Computed values

r²SCAN+rVV10 gives Ge4 Mn1 Ni4 Si2 (I-42m) (remark: doubtful: it includes the strain energy of another functional's geometry) an alloy formation enthalpy from the I-42m parent compounds MnNi4Ge6 and MnNi4Si6 of -2.278 meV per atom.